With DFT-r2SCAN, we obtain for Sc2ZrO5 (Cmc21, orthorhombic) a net magnetic moment μ of 0.00 μ_B/atom.